Simulation summary

tetragonal terbium scandium germanide (TbScGe) [I4/mmm, tetragonal] was studied in r2SCAN meta-GGA, where its formation energy equals -0.8 eV atom⁻¹.

tetragonal magnesium cadmium zinc selenide (Mg2CdZnSe4) [I-42m, tetragonal] was studied in HSE06 hybrid DFT, where its formation energy equals -1.1 eV atom⁻¹.